Simulation summary

Task: estimate the r2SCAN+rVV10 result for Y₄GaS₃ [No. 139].
Answer: V/N 22.1 A^3/atom

Q: What does r²SCAN give for CeCoC₂ [No. 38]?
A: The V/N is 12.7 A^3/atom.

Task: estimate the r²SCAN result for Ti₂MnCo₃ [No. 166].
Answer: V/N 12.9 A^3/atom

Q: What does r²SCAN give for Ag₂GaO₄ [No. 141]?
A: The V/N is 13.1 A^3/atom.

Task: estimate the r²SCAN result for Fe₄GeTe [No. 189].
Answer: V/N 16.7 A^3/atom

Task: estimate the r2SCAN+D4 result for Ge₈SbTe [No. 36].
Answer: V/N 26.0 A^3/atom

Q: What does r²SCAN give for CrRu₃ [No. 194]?
A: The V/N is 13.4 A^3/atom.

Task: estimate the HSE06 result for LiPb₃SiSe₄Br₃ [No. 173].
Answer: V/N 28.9 A^3/atom